{"compound": "free-standing SnO2 in the rutile structure (P42/mnm, (100) slab, thickness = 8 cation layers)", "system": "bare", "method": "r2SCAN+rVV10", "remark": "not checked against measurements", "in-plane surface stress τ in the direction of the 3.20 Å cell vector (positive in tension) [N/m]": 4.78, "surface stress σs perpendicular to the 3.20 Å cell vector (negative if compressive) [N/m]": -0.24, "absolute shear surface stress along the 3.20 Å lattice vector [N/m]": 0.00}